r2SCAN+rVV10 gives the band of the symmetric C-H stretch of CH2 bonded to C and N (2 modes per cell) at the reacting site after the step O-H* + Hf(NEtMe)4 → O-Hf(NEtMe)3* + HNEtMe on OH/H-terminated Ge(100)-(2×1) (one of each per dimer, all OH on the same side of the dimer row) (1.3 nm² supercell) (remark: the product may have lower forms) a harmonic wavenumber (intensity-weighted mean) of 2917 cm-1, an anharmonic wavenumber (Morse estimate) of 2779 cm-1 and a harmonic wavenumber with D in place of H of 2120 cm-1.
DFT-PBEsol predicts that the band of the scissor of NH2 bonded to Al (the lower in wavenumber of 2 such; 6 modes per cell) on AlN(0001), with NH2 on three in four of the top Al atoms and NH3 on the rest (1.0 nm² cell) (remark: the slab has an unscreened polarization field) has a harmonic wavenumber (intensity-weighted mean) of 1427 cm-1.
rev-vdW-DF2 gives the band of the scissor of PH2 bonded to Si (one mode per cell) at the reacting site after the step PH3(g) → PH2* + H* (at two bonded surface atoms (bare Si and bare Si)) on otherwise H-terminated Si(110) (1.3 nm² supercell) (remark: the product may have lower forms) a harmonic wavenumber of 1045 cm-1.
PBEsol at r2SCAN's lattice gives interstitial C adjacent to a H interstitial defect in 4H-silicon carbide (4H polytype, charge 0, Cs symmetry, local vibrational mode: the 3rd highest of 7, shared by the defect's C and H) a harmonic wavenumber of 1355 cm-1.
ωB97X-D3(BJ) gives gaseous GeH2⁺ (doublet, in loosely held pieces, cation of: germylene) a harmonic wavenumber (mode 1 of 3 in ascending order) of 504 cm-1, a harmonic wavenumber (mode 2 of 3 in ascending order) of 801 cm-1 and a harmonic wavenumber (mode 3 of 3 in ascending order) of 3951 cm-1.
r2SCAN+rVV10 gives the band of the bend of OH bonded to Ga (mixed with the bend of OH bonded to two Ga; the 3rd highest in wavenumber of 4 such; one mode per cell) on hydroxylated (010)-oriented β-Ga2O3 surface with 5.8 × 10¹⁴ terminal and 5.8 × 10¹⁴ bridging OH per cm² (1.4 nm² supercell) (remark: such values missed their lab check in r2SCAN+rVV10; noisy force constants) a harmonic wavenumber of 864 cm-1 and a harmonic wavenumber with D in place of H of 652 cm-1.
r2SCAN+rVV10 gives the band of the umbrella of CH3 bonded to Si (one mode per cell) at the reacting site after the step N-H* + SiMe2(NMe2)2 → N-SiMe(NMe2)2* + CH4 on β-Si3N4(0001) with 6.0 NH2 and 6.0 NH per nm² (1.5 nm² cell) (remark: such values missed their lab check in r2SCAN+rVV10; the product may have lower forms) a harmonic wavenumber of 1264 cm-1 and a harmonic wavenumber with D in place of H of 998 cm-1.
rev-vdW-DF2 predicts that the band of the O-H stretch of weakly hydrogen-bonded OH bonded to Si (one mode per cell) at the reacting site before the step O-H* + Ru(EtCp)(dmpd) → O-Ru(EtCp)* + Hdmpd (dmpd = 2,4-dimethylpentadienyl) on α-cristobalite SiO2(101) with 4.9 single silanols per nm² (1.6 nm² cell) (remark: such values missed their lab check in r2SCAN+rVV10) has a harmonic wavenumber of 3540 cm-1.
DFT-r2SCAN gives a N interstitial defect in c-indium oxide (charge +3, C2 symmetry, local vibrational mode: the highest of 3) (remark: its lab check passed, but had no case like this) a harmonic wavenumber of 1246 cm-1 and a harmonic wavenumber (¹⁵N in place of ¹⁴N at the defect's N) of 1224 cm-1.
DFT-r2SCAN predicts that a C substitutional on O adjacent to a N substitutional on O in monoclinic hafnium oxide (space group P21/c) (charge +2, at a 3-fold site of O, C1 symmetry, local vibrational mode: the only one, mainly a stretch of N-C) (remark: its lab check passed, but had no case like this) has a harmonic wavenumber of 1716 cm-1, a harmonic wavenumber (¹⁵N in place of ¹⁴N at the defect's N) of 1690 cm-1 and a harmonic wavenumber (¹³C in place of ¹²C at the defect's C) of 1679 cm-1.
RPBE at r2SCAN's lattice predicts that a C substitutional on Al adjacent to an O vacancy in α-alumina (space group R-3c) (charge +1, C1 symmetry, local vibrational mode: the 2nd highest of 2, mainly a stretch of O-C) (remark: its lab check passed, but had no case like this) has a harmonic wavenumber of 1070 cm-1.
ωB97X-D3(BJ) gives gaseous SnH2Br (name: bromodihydridotin) a harmonic wavenumber (mode 1 of 6 in ascending order) of 269 cm-1, a harmonic wavenumber (mode 2 of 6 in ascending order) of 477 cm-1, a harmonic wavenumber (mode 3 of 6 in ascending order) of 562 cm-1, a harmonic wavenumber (mode 4 of 6 in ascending order) of 701 cm-1, a harmonic wavenumber (mode 5 of 6 in ascending order) of 1887 cm-1 and a harmonic wavenumber (mode 6 of 6 in ascending order) of 1922 cm-1.